Rh(C2H4)2Cp adsorbed on Si-terminated MnP-type RhSi(011) (axes b < a < c) | optB88-vdW//rev-vdW-DF2 (remark: the same calculation in rev-vdW-DF2 missed its lab check) | formation energy (against Rh(C2H4)2Cp(g)): -1.07 eV | ΔE<sub>f</sub> (vs. Rh(s), CH<sub>4</sub>(g), H<sub>2</sub>(g)): 9.29 eV
BC adsorbed on Si-terminated TaSi2(10-12) | rev-vdW-DF2 (remark: this method missed its lab check) | ΔE<sub>f</sub> (vs. BH<sub>3</sub>(g), CH<sub>4</sub>(g), H<sub>2</sub>(g)): 0.36 eV
Ru(10-11) with adsorbed CH<sub>3</sub>C | optB88-vdW//rev-vdW-DF2 (remark: the same calculation in rev-vdW-DF2 missed its lab check) | reaction energy of formation from gaseous CH<sub>4</sub> and gaseous H<sub>2</sub>: 0.52 eV
SiH<sub>3</sub>SiHSiH<sub>3</sub> adsorbed on Si-terminated PtSi(011) (axes b < a < c) | rev-vdW-DF2 (remark: this method missed its lab check) | reaction energy of formation from gaseous SiH<sub>4</sub> and gaseous H<sub>2</sub>: -1.16 eV